formula & symmetry & system & functional & remark & result \\
\hline
TlDySe2 & R-3m & - & HSE06+D3 & 4f levels left out & calculated energy gap 1.5 eV \\
GdSrSiN₃ & Cmce, no. 64 & - & r²SCAN & - & net magnetization 0.0 Bohr magnetons per atom \\
OsHf₂Si₂ & P4/mbm, no. 127 & (3 1 2) surface & r²SCAN & - & surface energy γ 2.3 J/m2 \\
Ra(NO3)2 & P21/m & no spin & r²SCAN+rVV10 & - & calculated minimum direct band gap 3.75 eV \\